DFT results

| Compound | Space group | Theory | net spin moment [μ_B/atom] |
|---|---|---|---|
| monoclinic Na2BiAuO4 | C2/m | r2SCAN meta-GGA | 0.00 |
| BaAg(CN)3 | P21/m | r2SCAN meta-GGA | 0.00 |
| Sc2MgGa2 | P4/mbm | DFT (PBE) | 0.00 |
| hexagonal Rb2NaP | P6_3/mmc | HSE06 hybrid DFT | 0.00 |
| monoclinic CoNiPt4 | C2/m | r2SCAN meta-GGA | 0.76 |
| NaZnSb | P-6m2 | HSE06 hybrid DFT | 0.00 |
| cubic MgNiH3 | Pm-3m | r2SCAN meta-GGA | 0.00 |
| trigonal LiVMoCl6 | P312 | r2SCAN+U+rVV10 | 0.67 |
| TcCo3P2 | Pmc21 | r2SCAN+rVV10 | 0.47 |
| orthorhombic Na2MnS2 | Ibam | r2SCAN meta-GGA | 0.00 |
| monoclinic ordered In0.5Al0.5SiO3 | Cc | r2SCAN meta-GGA | 0.00 |
| orthorhombic LaNiAl2 | Pnma | r2SCAN meta-GGA | 0.00 |
| K2BeZnP2 | P-6m2 | r2SCAN+rVV10 | 0.00 |
| Sr6NiZn3 | Immm | r2SCAN meta-GGA | 0.02 |
| orthorhombic Ca5FeCr2O8 | Pmmm | r2SCAN+U | 0.00 |
| tetragonal Li2BaSnS4 | I-42m | r2SCAN meta-GGA | 0.00 |
| orthorhombic ScPtZn | Cmcm | r2SCAN meta-GGA | 0.00 |
| monoclinic TiSnO4 | P2/c | r2SCAN meta-GGA | 0.00 |
| orthorhombic KPF6 | Immm | r2SCAN meta-GGA | 0.00 |
| Nb2Rh6B | P4/mmm | r2SCAN meta-GGA | 0.00 |
| monoclinic BaMgP2S6 | P2_1 | DFT (PBE) | 0.00 |
| rhombohedral CsK2As7 | R3 | r2SCAN meta-GGA | 0.00 |
| tetragonal Gd2TiPt5Se | I4/mmm | r2SCAN meta-GGA | 0.00 |
| monoclinic Zr3N4 | C2/m | DFT (PBE) | 0.00 |